ThTl$_{3}$, (111)-oriented film, t ≈ 11 Å, outermost Th atoms replaced with Lu
functional: DFT (LDA)
remark: doubtful
density of states within about 0.2 eV of the Fermi energy: 0.715 states/eV per atom